Calculations on the ligand transfer F* + WCl6 → Cl* + WFCl5, which hands Cl to a top Si atom (originally bonded to 3 O and 1 F) on SiO2(101) (α-cristobalite) with 4.9 F nm⁻² (in-plane supercell area: 1.63 nm2) with rev-vdW-DF2//r2SCAN+rVV10 (remark: not checked against measurements) yield a binding energy of the reactant on the surface before reaction (negative if bound) of -0.35 eV, a reaction energy ΔE = E(separated products) − E(separated reactants) of 0.28 eV, a ΔE from separated reactants to adsorbed products, prior to desorption of -0.07 eV and an E_des(product) of 0.35 eV.